Simulation summary

- Ta (Im-3m), Os on Ta's site at the 1/2⟨111⟩ screw dislocation, Burgers vector 1/2⟨111⟩, line along ⟨111⟩, one defect per 8.5 Å of line: PBEsol bulk value of the shortest Os bond length 2.78 angstrom, q_Löwdin(Os), bulk 0.25 e
- columbium (Im-3m), Nb-site Os impurity at the edge dislocation (b = 1/2⟨111⟩), Burgers vector 1/2⟨111⟩, line along ⟨112⟩, glide plane (110), one defect per 8.0 Å of line: PBEsol nearest-neighbor distance of Os at the dislocation core 2.51 angstrom, Löwdin charge on Os at the dislocation core 0.21 e, separation between the most favourable binding site and the centre of the dislocation core 1.1 angstrom, percentage excess in Voronoi volume at its preferred site in the pristine core -3.5 %